1. In₆Co [P4/mmm], uniaxial [100] strain of +2%: PET-OMat-S (machine-learned potential) volume per atom 24.1 A^3/atom
2. TiHfS₄ [C2/m]: r2SCAN+D3(BJ) volume per atom 20.6 A^3/atom